Within DFT (r2SCAN), Zr2Pt4AlSi3 in P-4m2 is found to have a rigidity modulus of 70.7 GPa, an E-modulus of 189 GPa, a Poisson's coefficient ν of 0.34, a volumetric mass density of 10.9 g cm⁻³, a bulk modulus under hydrostatic loading of 191 GPa and a universal elastic anisotropy index of 0.04.
Within DFT (r2SCAN), TmIn in No. 221 is found to have a spectral reflectance R(λ) at 450 nm of 66 %, a spectral reflectance R(λ) at 550 nm of 61 %, a spectral reflectance R(λ) at 633 nm of 61 % and a spectral reflectance R(λ) at 650 nm of 62 %.